DFT results

With DFT-PBEsol, we obtain for delta-MoN in P6_3mc, hexagonal (under uniaxial strain of -3% in the [1-100] direction, other dimensions fixed) (remark: doubtful: the cells may differ in a second way, such as a distortion that only some of them made, so their differences needn't come from the stated change) a density of electronic states g(E) within roughly 0.4 eV on either side of the Fermi level of 0.417 states/eV per atom, an E_strain of 18.12 meV per atom and a uniaxial tensile stress (negative in compression) of -18.97 GPa.
With DFT (r2SCAN), we obtain for Zr2Al in I4/mcm (-0.5% biaxial strain in the (001) plane) a theoretical energy gap of 0.0 eV. As measured, unstrained Zr2Al (phase not stated) has a band gap of 0 eV (metallic, no gap).
With TASK, we obtain for ScGaN2 in P3m1, trigonal (at a pressure of 5 GPa) a directional harmonic mean hole mass ⟨1/m_h*⟩⁻¹ of 2.220 m_e.
Calculations on a 2D sheet of SnO (in-plane ε_xx = ε_yy = +6%) with DFT-PBE yield an E_strain of 48.87 meV per atom and a mean normal membrane stress (tension positive) of 3.152 N/m.
With DFT (LDA), we obtain for Sr2MgWO6 in I4/m, tetragonal (-2.4% biaxial strain parallel to (001)) a theoretical energy gap of 3.0 eV. Measurements on unstrained Sr2MgWO6 (I4/m) find an optical gap of 3.6 eV (onset of absorption, approximate).
Calculations on Ag2InVO5 in P4mm with PET-OMAD-S (machine-learned potential) yield an average volume per atom of 13 Å³/atom.
With DFT-PBE, we obtain for HfWO5 in Pm, monoclinic (+3% biaxial strain parallel to (100)) an average in-plane stress (tensile positive) of 5.585 GPa.
Calculations on Ta2Nb4AsP5 in Imm2, orthorhombic (-0.75% biaxial strain parallel to (001)) with DFT-PBEsol yield a lattice parameter along the a axis of 3.302 angstrom, a b lattice parameter of 3.317 angstrom, a unit-cell parameter c of 34.35 angstrom, a calculated density of 8.505 g cm⁻³, an average nearest-neighbor distance of 2.517 angstrom and a shortest Nb nearest-neighbour distance of 2.507 angstrom.
Calculations on rock-salt YTe in Fm-3m with DFT-PBEsol yield a density of electronic states g(E) within roughly 0.2 eV on either side of the Fermi level of 0.564 states/eV per atom, an average Fermi velocity of 7.948 10⁵ m/s, a G_VRH of 25.37 GPa, a Young's modulus (Voigt–Reuss–Hill average) of 67.87 GPa, an elastic tensor component C11 of 179.7 GPa and an elastic tensor component C12 of 14.60 GPa.
With DFT (LDA), we obtain for Gd2CuO4 in I4/mmm a maximum spin magnetic moment on a single atom of 6.770 Bohr magnetons.
With PET-OMAD-S (machine-learned potential), we obtain for CdZnTe2 in P3m1 (+3% biaxial strain in the (0001) plane) a lowest zone-center optical phonon frequency (negative if imaginary) of 34.67 cm-1.
Calculations on Sn4SSeTe2 in Pm, monoclinic (+1.6% biaxial strain parallel to (001)) with DFT (r2SCAN) yield an E_strain of 1.981 meV per atom and an average in-plane stress (tensile positive) of 0.638 GPa.
With DFT-PBE, we obtain for Ta2V3CN4 in P3m1 an average volume per atom of 10 Å³/atom.
With PET-MAD-S 1.6 (machine-learned potential), we obtain for GaBPAs in R3m, rhombohedral a G_VRH of 70.52 GPa, a Young's modulus (Voigt–Reuss–Hill average) of 170.8 GPa, an elastic tensor component C11 of 179.6 GPa, an elastic tensor component C12 of 42.00 GPa, an elastic tensor component C13 of 49.90 GPa and an elastic tensor component C33 of 256.2 GPa.
With DFT-PBE, we obtain for infinite-layer CaCoO2 in P4/mmm, tetragonal an electronic density of states at the Fermi level N(E_F) of 0.764 states/eV per atom, an average Fermi velocity of 2.807 10⁵ m/s, a degree of spin polarisation around E_F of -76.17 % and a maximum spin magnetic moment on a single atom of 1.799 Bohr magnetons.
With DFT (r2SCAN), we obtain for SnSiC2 in P63mc (+0.75% uniaxial strain along [11-20]) a theoretical energy gap of 1.8 eV.
Calculations on Ti2RuIrO8 in Cmm2, orthorhombic (under uniaxial strain of -3% in the [010] direction, other dimensions fixed) with DFT-PBE yield an average nearest-neighbor distance of 1.930 angstrom, a shortest Ti nearest-neighbour distance of 1.908 angstrom and a longest Ti bond length in the first coordination shell of 2.054 angstrom.
Calculations on Ga8Te3Se3S2 in Pm (+6.75% shear strain between [100] and [010]) with HSE06@PBE yield a theoretical direct gap E_g,dir of 1.109 eV.
Calculations on tetragonal CaMnO3 with DFT (r2SCAN) (remark: doubtful) yield a directional harmonic mean hole mass ⟨1/m_h*⟩⁻¹ of 1.471 m_e.
Calculations on cubic BaTiO3 in Pm-3m (+3.6% shear strain between [001] and [110]) with MS2 yield an E_strain of 6.645 meV per atom and a shearing stress (τ) of 4.662 GPa.
With DFT-PBEsol, we obtain for CdTi2SnO6 in R3, rhombohedral an average volume per atom of 12 Å³/atom.
Calculations on YHf2TaO8 in I-4 with DFT (r2SCAN) yield a formation energy of -3.7 eV atom⁻¹.
Calculations on YNbN2S in P-6m2, hexagonal (under uniaxial strain of +0.5% in the [0001] direction) with DFT-PBEsol yield an average volume per atom of 15 Å³/atom.
With WC, we obtain for CuNi2O4 in Fd-3m a maximum spin magnetic moment on a single atom of 0.351 Bohr magnetons.